compound	space group	case	functional	remark	result
Ga2TeSe	P3m1	-	r²SCAN+D3(BJ)	-	volume per atom 27.4 A^3/atom
chromium platinum boride Cr2Pt6B	Fm-3m	(111) surface plane, 18.4 Å thick layer	DFT-PBEsol	-	mean nearest-neighbor separation 2.225 angstrom; geometric slab thickness excluding atomic radii 16.20 angstrom; minimum atomic pair distance r_min 2.050 angstrom
(11-20)-oriented Nb4C2SiGe surface	P-6m2	4.8 Å thick layer	hybrid DFT (HSE06)	-	DOS near E_F (about ±0.2 eV) 0.278 states/eV per atom
Ti4Ru5Al	P4/mmm	(101) surface, 8.9 Å film	hybrid DFT (HSE06)	-	calculated band-gap energy 0.00 eV
Sr2CaPt6PdB2	C2/m	Ag substituting for Pt, 1 in 18	DFT (r2SCAN)	-	ΔE_sub 1.53 eV
(010)-oriented Cu2CdSiSSe3 surface	Cm	4.0 Å thick layer	DFT-PBEsol	-	calculated band-gap energy 1.57 eV
yttrium copper oxide YCu2O4	I41/a	-	hybrid DFT (HSE06)	-	calculated band-gap energy 0.00 eV
magnesium molybdenum oxide Mg3MoO6	R3	Mg-site Sb (Sb_Mg) (site 1 of 3), 1 of 21 replaced	DFT (r2SCAN)	-	lattice parameter along the a axis 5.142 angstrom; c-axis lattice parameter 13.86 angstrom; mean distance between the dopant and its 6 nearest neighbours 2.006 angstrom; change in average atomic volume 1.054 %
MnFeSn4	I422	Cd substituting for Mn, 1 in 4	r²SCAN+rVV10	-	ΔE_sub 1.22 eV
strontium gallium silicide SrGaSi	P-6m2	(11-20) surface plane, 10.4 Å thick layer	hybrid DFT (HSE06)	doubtful: it includes the strain energy of another functional's geometry	surface formation energy 0.85 J m-2
hafnium titanium vanadium oxide HfTi2VO8	-	film with its surfaces parallel to the (001) planes, thickness: approx. 10 Å, indexing: ordered cell, substitution: Se for outermost O	hybrid DFT (HSE06)	-	DOS near E_F (about ±0.2 eV) 0.070 states/eV per atom; DOS spin polarization near E_F 59.98 %; largest atomic spin magnetic moment 1.567 μB
titanium nickel tin sulfide TiNiSnS3	-	Sn-site Bi (Bi_Sn) in a sheet, 1 of 6 replaced	PET-OMat-S (machine-learned potential)	-	ΔE_sub 0.21 eV